| compound | system | method | remark | result |
|---|---|---|---|---|
| Si(100)-(2×1), with one Cl on each dimer atom versus amorphous SiO2 with 4.1 OH per nm² | initial uptake of PH3 with no inhibitor, precursor at 10 Pa | transition-state theory on r2SCAN+rVV10 (no better than guessing on published processes) | this method missed its lab check on sticking probabilities; first steps on ideal surfaces, not a film's selectivity; one patch of a glass that a learned potential made; the limits are for a further step that takes 1 s or no time; the slab has a lower form; this approach missed its lab check on selectivity | lower-bound log10 uptake selectivity (rate on Cl-terminated Si over rate on SiO2) at 400 °C 8.1; lower-bound log10 uptake selectivity (rate on Cl-terminated Si over rate on SiO2) at 500 °C 7.0; lower-bound log10 uptake selectivity (rate on Cl-terminated Si over rate on SiO2) at 600 °C 6.2; upper limit of log10 selectivity (ratio of uptake rates) for Cl-terminated Si over SiO2 at 400 °C 12.0; upper limit of log10 selectivity (ratio of uptake rates) for Cl-terminated Si over SiO2 at 500 °C 11.2; upper limit of log10 selectivity (ratio of uptake rates) for Cl-terminated Si over SiO2 at 600 °C 10.0 |
| transition state of the gas-phase reaction Hf(CH3O)3Cp + cyclo[CH2SiH2CH2SiH2] → Hf(CH2SiH2CH2SiH2(cyclo[CHCHCHCHCH]))(CH3O)3 | singlet path; second reactant: a molecular model of a carbosilane ring of two Si; surface modeled: a low-k organosilicate | ωB97X-D3(BJ) | another of the model's groups binds in the highest saddle, which may lie too low | C–Si Mayer BO (additional inter-reactant bond) 0.27; Σq_Hirshfeld (atoms of reactant 1) -0.03 e |
| GaAs (110) surface, otherwise clean | reaction H2(g) + CH3* → H* + CH4(g) (exchange with a surface group; the molecule's H atom bonds to the surface group's C atom, and the rest of the molecule stays on the surface) at a surface Ga atom, neighbouring As capped by H, 1.35 nm² simulation cell | r2SCAN+rVV10 | not checked against measurements | energy of adsorption before reaction, with negative values for bound states -0.08 eV; net reaction energy including product desorption, from separated reactants to separated products -0.02 eV; reaction energy to the adsorbed product state, referenced to the separated reactants, before desorption -0.24 eV; E_des of the gaseous product 0.21 eV |
| Ir on Ta's site in amorphous Ta39Al14N47 | mean over sites | DFT-r2SCAN | not checked against measurements; a learned potential made the glass; some hops don't start from their lowest state; sites were chosen for an easy hop of the host's atom | solute–vacancy binding energy for an adjacent Ta vacancy (positive = attraction) -0.55 eV; jump barrier into an adjacent tantalum vacancy 1.44 eV; vacancy-mechanism activation energy referenced to Ta self-diffusion, ΔEm − Eb with Eb positive for attraction 0.03 eV |
| a-HfO2 between ruthenium (0001) contacts | O atom (bonded to 2 Hf at 1.99 to 2.12 Å and 1 Ru at 2.30 Å; 1.9 Å into the amorphous HfO2 from the electrode's outer plane) in a stack | PBEsol ΔSCF on r2SCAN geometries | atoms' shifts narrowly missed their lab check; one small model of the interface; the stack has a lower, rebuilt form; the shift's zero is unsure by a few tenths of an eV | O 1s BE shift (reference: mean peak position in amorphous HfO2, 3–5.5 Å from the metal) 0.12 eV; initial-state part of the O 1s XPS chemical shift, measured from the mean peak position 3–5.5 Å away from the metal in the amorphous HfO2 0.98 eV; electronic relaxation contribution to the O 1s BE shift vs. the average over oxygen atoms 3 to 5.5 Å from the metal in amorphous HfO2 -0.86 eV |
| otherwise H-passivated Si(001)-(2×1) surface | band of the twist of SiH2 bonded to Cl and Ge (one mode per cell) at the reacting site after the step SiH2Cl2(g) → SiH2Cl* + Cl* (at the two atoms of one dimer (bare Si and bare Ge)), in-plane cell area of 2.4 nm² | DFT-PBEsol | the product may have lower forms | ν̃_harm 656 1/cm |
| gas-phase dissociation Rh(C5Me5)(C2H4) → Rh(C2H4) + C5Me5 | - | ωB97M-V//ωB97X-D3(BJ) | not checked against measurements | bond dissociation energy at 0 K 3.14 eV |
| gaseous InCl2(OCH2CF3) | name: dichloro(2,2,2-trifluoroethoxo)indium | ωB97X-D3(BJ) | - | energy of zero-point vibrations 1.355 eV |